Calculated properties

With r2SCAN meta-GGA, we obtain for tetragonal La4Ag3Au (No. 123) a product of resistivity and electron mean free path along the least favourable axis of 16.8 ×10⁻¹⁶ Ω m².
Calculations on trigonal SrGa2Si2 (No. 164) with r2SCAN meta-GGA yield a product of resistivity and electron mean free path along the least favourable axis of 61.8 ×10⁻¹⁶ Ω m².